Simulation summary

Q: What does r2SCAN+rVV10 give for CO adsorbed on amorphous SiO2 with 4.1 OH per nm² (coverage 0.69 per nm², intact) (remark: this method missed its lab check; one small patch, and a learned potential made the glass; the surface is metastable, as it has a lower form)?
A: The Ead (negative values indicate attraction to the surface) is -0.33 eV.